DFT results

| Compound | Theory | Remark | Result |
|---|---|---|---|
| Zn3P2 (100) (P42/nmc) grown on CuGaSe2 (110) (I-42d) | r2SCAN+rVV10 with HSE06 band edges | - | valence offset (film less substrate) 0.33 eV; conduction offset (film less substrate) 0.14 eV |
| AlGaAs2 (112) (P-4m2) [zincblende (110)] grown on AgInS2 (110) (I-42d), coincidence cell 2 | DFT-HSE06 | not checked against measurements | valence offset (film less substrate) 0.68 eV; conduction offset (film less substrate) 0.99 eV |
| Cu2ZnSnSe4 (100) (I-4) grown on KI (100) (Fm-3m) | r2SCAN+rVV10 with HSE06 band edges | - | valence offset (film less substrate) 0.05 eV; conduction offset (film less substrate) -3.90 eV |
| AlInN2 (100) (Pmc21) [wurtzite (11-20)] grown on LaYO3 (110) (Pnma) | r2SCAN+rVV10 with HSE06 band edges | - | valence offset (film less substrate) 1.26 eV; conduction offset (film less substrate) -2.58 eV |
| Cu2CdSnS4 (103) (I-42m) grown on CdP2 (100) (Pna21) | r2SCAN+rVV10 with HSE06 band edges | - | valence offset (film less substrate) -0.13 eV; conduction offset (film less substrate) -1.17 eV |
| Ba3Nb2O8 (01-15) (R-3m) grown on K3P (10-11) (P63/mmc) | r2SCAN+rVV10 with HSE06 band edges | - | valence offset (film less substrate) -3.95 eV; conduction offset (film less substrate) 1.36 eV |
| Na4OI2 (001) (I4/mmm) grown on K2PtCl4 (001) (P4/mmm) | r2SCAN+rVV10 with HSE06 band edges | - | valence offset (film less substrate) -0.71 eV; conduction offset (film less substrate) -0.06 eV |
| F-43m GaP(110) on Cmc21 Rb2S3(100) | r2SCAN+rVV10 with HSE06 band edges | - | valence offset (film less substrate) 0.72 eV; conduction offset (film less substrate) 0.54 eV |
| ZrSe3 (001) (P21/m) grown on Y3TaO7 (100) (C2221) | r2SCAN+rVV10 with HSE06 band edges | - | valence offset (film less substrate) 0.03 eV; conduction offset (film less substrate) -4.09 eV |
| InGaAs2 (100) (P-4m2) [zincblende (110)] grown on Ca2Nb2O7 (110) (Fd-3m) | r2SCAN+rVV10 with HSE06 band edges | - | valence offset (film less substrate) 2.36 eV; conduction offset (film less substrate) 0.00 eV |
| KBiS2 (11-20) (R-3m) grown on SrTiO3 (100) (Pm-3m) | r2SCAN+rVV10 with HSE06 band edges | - | valence offset (film less substrate) 1.28 eV |
| CuAlSe2 (101) (I-42d) grown on AgAlS2 (101) (I-42d) | r2SCAN+rVV10 with dielectric-dependent hybrid r2SCAN band edges | not checked against measurements | valence offset (film less substrate) 1.29 eV; conduction offset (film less substrate) 0.04 eV |
| P-4m2 InGaP2(112) [zincblende (110)] on R-3m RbLaSe2(10-14) | r2SCAN+rVV10 with HSE06 band edges | - | valence offset (film less substrate) 0.68 eV; conduction offset (film less substrate) -0.41 eV |
| ZnAs2 (100) (P21/c) grown on BaWO4 (001) (I41/a) | r2SCAN+rVV10 with HSE06 band edges | - | valence offset (film less substrate) 4.54 eV; conduction offset (film less substrate) -0.80 eV |
| Pca21 HfO2(110) on F-43m ZnTe(110) | r2SCAN+rVV10 with HSE06 band edges | - | valence offset (film less substrate) -3.26 eV; conduction offset (film less substrate) 0.75 eV |
| Ca2SiO4 (100) (Pnma) grown on TlErS2 (0001) (R-3m) | r2SCAN+rVV10 with HSE06 band edges | 4f levels left out | valence offset (film less substrate) -2.54 eV; conduction offset (film less substrate) 1.58 eV |
| MgPSe3 (0001) (R-3) grown on BaPdS2 (110) (Cmcm) | r2SCAN+rVV10 with HSE06 band edges | - | valence offset (film less substrate) -2.09 eV; conduction offset (film less substrate) -0.29 eV |
| MoO3 (100) (Pnma) grown on HfO2 (110) (Fm-3m) | r2SCAN+rVV10 with HSE06 band edges | - | valence offset (film less substrate) -1.89 eV; conduction offset (film less substrate) -4.12 eV |
| HfZrO4 (001) (P-1) [baddeleyite (001)] grown on Bi2GeTe4 (0001) (R-3m) | r2SCAN+rVV10 with HSE06 band edges | - | valence offset (film less substrate) -2.94 eV |
| InAs (100) (F-43m) grown on InP (100) (F-43m), coincidence cell 2 | r2SCAN+rVV10 with HSE06 band edges | - | valence offset (film less substrate) 0.40 eV |
| ZnSnAs2 (101) (I-42d) grown on CdSnAs2 (101) (I-42d), coincidence cell 3 | r2SCAN+rVV10 with dielectric-dependent hybrid r2SCAN band edges | not checked against measurements | valence offset (film less substrate) 0.02 eV; conduction offset (film less substrate) 0.46 eV |
| AlP (100) (F-43m) grown on ZnGeP2 (100) (I-42d), coincidence cell 3 | r2SCAN+rVV10 with dielectric-dependent hybrid r2SCAN band edges | not checked against measurements | valence offset (film less substrate) -0.81 eV; conduction offset (film less substrate) -0.14 eV |
| HfO2 (111) (Fm-3m) grown on Be2C (111) (Fm-3m) | r2SCAN+rVV10 with HSE06 band edges | - | valence offset (film less substrate) -4.02 eV; conduction offset (film less substrate) -0.50 eV |
| Ag3PO4 (110) (P-43n) grown on SiC (110) (F-43m) | r2SCAN+rVV10 with HSE06 band edges | - | valence offset (film less substrate) -0.52 eV; conduction offset (film less substrate) -0.98 eV |